We ran r2SCAN+rVV10 on a Zr adatom on Mo(211) (remark: the slab's magnetism may be an artefact) and found that its distance to the nearest Mo atom (at the easiest hop's saddle) is 2.57 Å, its height above the clean surface's outermost atom (at the easiest hop's saddle) is 1.30 Å, its Bader charge (at the easiest hop's saddle) is 0.85 e and its magnitude of its Hirshfeld spin moment (at the easiest hop's saddle) is 0.05 μB.